At the RPA@r2SCAN level, orthorhombic magnesium calcium zinc oxide (MgCa2ZnO4) [Pmm2, no. 25] shows a formation energy per atom of -2.58 eV/atom.
At the HSE06+D3 level, rhombohedral F [R-3m, no. 166] (at 6 GPa) shows a mass per unit volume of 2.785 g/cm^3. In experiments on F2 (solid) at ambient pressure, the density is 1.9 g/cm³.
At the DFT-PBEsol level, orthorhombic Pd-Cu-Au-In compound PdCuAuIn [Pmmm, no. 47] shows a density of states N(E) averaged over approximately EF ± 0.2 eV of 0.362 states/eV per atom and a mean magnitude of the group velocity on the Fermi surface of 7.650 10⁵ m/s.
According to MS2, Mn3ZnSeTe3 [P3m1] (on the lattice of Cd3ZnSeTe3) has a calculated band gap of 0.37 eV.